First-principles data

intermetallic Y<sub>2</sub>AuMg (Fm-3m, No. 225), biaxial ε<sub>∥</sub> = -1%, (111) plane; mBEEF; atomic volume 24.4 Å^3/atom
intermetallic Au<sub>5</sub>Pt (P-62m, No. 189); PBEsol; atomic volume 16.7 Å^3/atom